First-principles data

PdH2S4O14 in P21/c, (001) surface, ending in O over O and O, from the bulk band edges; r2SCAN+rVV10; conduction band minimum below the vacuum level: 5.62 eV
antifluorite Li₂Se(1 1 1) surface in Fm3̄m, top layer Li, then Se, from the bulk band edges; HSE06; conduction band minimum below the vacuum level: 1.20 eV
spinel Sn₃N₄(1 0 0) surface, top layer a half layer of Sn, then 2 N, from the bulk band edges; r2SCAN; conduction band minimum below the vacuum level: 4.74 eV
Ca2Hf7O16 in R-3, (0001) surface, ending in 3 O over 3 Hf, from the bulk band edges; r2SCAN; conduction band minimum below the vacuum level: 1.73 eV